Simulation summary

[DFT (LDA)] InSrAs (space group P3m1), Sr-site Na, 16.7% Na doping: calculated largest eigenvalue gap in the neighborhood of the Fermi level = 0.271 eV, calculated gap between the highest occupied and lowest unoccupied levels = 0.000 eV
[DFT-r2SCAN] Ti₂SrBaO₆ (space group P4mm): calculated largest eigenvalue gap in the neighborhood of the Fermi level = 2.223 eV, calculated gap between the highest occupied and lowest unoccupied levels = 2.223 eV; vs experimental value: Ba0.5Sr0.5TiO3 (alloy, Pm-3m): optical gap = 3.96 eV (film)
[DFT-PBE] SC16 GaAs (space group Pa-3), (001) surface, 10.6 Å film: E_vac − E_VBM = 4.78 eV; vs experimental value: GaAs (F-43m): ionisation energy = 5.4 eV ((001) face, c(2x8) reconstruction, corrected value, ultraviolet photoemission)
[DFT-PBEsol] wurtzite CdTe (space group P6₃mc), (10-10) facet, 16.2 Å slab: electron affinity = 4.30 eV; vs experimental value: CdTe (zinc blende, F-43m): electron affinity = 4.3 eV
[PBE+D3(BJ)] Ga₂CS (space group R3m), (11-20) facet, 7.0 Å slab: calculated min. direct gap = 1.101 eV
[WC] ZrTi4N5 (space group R-3m): density of electronic states g(E) within roughly 0.4 eV on either side of the Fermi level = 0.394 states/eV per atom
[revTPSS] MgGaScO₄ (space group R3m), (11-20) facet, 6.7 Å slab: electron affinity = 2.62 eV
[DFT-PBE] Sn₂Ni₃Cu₂ (space group C2/m): density of electronic states g(E) within roughly 0.2 eV on either side of the Fermi level = 0.609 states/eV per atom
[PBE+D3] AgAu₆ (space group C2/m) (remark: doubtful: the k-mesh, or the interpolation on it, may be too coarse): density of electronic states g(E) within roughly 0.2 eV on either side of the Fermi level = 0.261 states/eV per atom
[PBE+D3(BJ)] W2S3Se (space group Pm), sheet, 2 layers (remark: doubtful): electron affinity = 3.50 eV
[MACE-MPA-0 (machine-learned potential)] D03 GaFe₃, (110) facet, 8.0 Å slab: surface energy = 1.87 J/m2
[DFT-PBEsol] PbZnPdRu (space group P4mm), neutral Zn-on-Pb antisite, 32-atom cell, chemical potentials of the pure elements: defect formation enthalpy ΔH_f = -0.79 eV
[DFT-PBEsol] LiNbO3-type MgSiO₃, neutral Si vacancy, 40-atom cell, chemical potentials of the pure elements: defect formation enthalpy ΔH_f = 13.53 eV
[DFT-PBE] Zn₆Be₂S₆TeSe (space group Pm), S-site Bi (site 4 of 6), 1-in-12 replacement (remark: doubtful): calculated largest eigenvalue gap in the neighborhood of the Fermi level = 0.738 eV
[DFT-PBEsol] WSiC₂ (space group P6₃mc), Si-site Bi, 1-in-8 replacement (remark: doubtful: it includes the strain energy of another functional's geometry): substitutional energy = 3.69 eV
[DFT-r2SCAN] MoZrN₂ (space group P-6m2), Zr-site Hf, 11.1% Hf doping: a = 2.983 Å, length of lattice vector c = 5.685 Å, mean dopant-site bond length (CN = 6) = 2.299 Å, lattice volume change on a per-atom basis = -0.252 %
[DFT-PBEsol] Ag2NiSn (space group Pmn21), (100) surface, 4.6 Å film: work function = 4.43 eV
[MACE-MPA-0+D3(BJ) (machine-learned potential)] BiYSbO₄Br (space group I4/mmm): bulk modulus K = 90 GPa
[DFT-PBE] SnNi₃ (space group Pmmn), (100) facet, 8.5 Å slab: work function = 4.72 eV
[MACE-MPA-0 (machine-learned potential)] WNbS₂Se₂ (space group Pm) (remark: doubtful: it includes the strain energy of another functional's geometry): formation energy = -0.80 eV per atom
[optB88-vdW] HfTe₂ (space group P-3m1), two-dimensional (2D) nanosheet, 4 ML: density of electronic states g(E) within roughly 0.2 eV on either side of the Fermi level = 0.145 states/eV per atom
[DFT-PBE] ordered Hf₀.₅Zr₀.₅O₂ (space group Pc): volume = 11.9 Å3/atom
[vdW-DF-cx] ordered PbTe₀.₅S₀.₅ (space group P4/mmm), (110) facet, 12.6 Å slab: E_vac − E_VBM = 4.68 eV
[SCAN] AlCl3 (space group R-3c), neutral Al interstitial, 32-atom cell (remark: doubtful): total magnetic moment per cell = 0.481 μB, highest spin magnetic moment among all atomic sites = 0.078 μB
[vdW-DF2] NiCo₂ (space group P-3m1), (0001) facet, 18.0 Å slab: magnetization M = 1.30 μB per atom
[r2SCAN+D3(BJ)] BCT-ZnO, (110) facet, 5.9 Å slab: surface energy = 1.25 J/m2
[DFT-PBEsol] NbTaAsP (space group Imm2), neutral As-on-P antisite, supercell of 36 atoms: density of electronic states g(E) within roughly 0.4 eV on either side of the Fermi level = 0.230 states/eV per atom
[r2SCAN+rVV10] HfSSe (space group P3m1), sheet, 2 layers (remark: doubtful): electron affinity = 5.03 eV
[PET-OMat-S (machine-learned potential)] PbRb₂O₃ (space group Cmc2₁), Pb-site Sn, 1-in-6 replacement: substitutional energy = -2.18 eV
[r2SCAN0] Al₂GaInP₄ (space group P3m1), neutral Ga vacancy, supercell of 32 atoms (remark: doubtful: the moment doesn't fit the electron count, so bands are partly filled on this k-mesh): calculated largest eigenvalue gap in the neighborhood of the Fermi level = 1.137 eV, calculated gap between the highest occupied and lowest unoccupied levels = 0.000 eV, total magnetic moment per cell = 2 μB, highest spin magnetic moment among all atomic sites = 0.306 μB
[DFT-PBE] PbBe₂LiGe (space group P4/nmm), (100) facet, 3.9 Å slab: work function = 4.21 eV
[PET-OMAD-S (machine-learned potential)] Cd₄AuAg₃Sb₄ (space group P-43m) (remark: doubtful: the cell and its end members may not have kept one structure): energy of mixing ΔE_mix (reference states: AuCdSb and AgCdSb, both in space group F-43m) = 3.009 meV per atom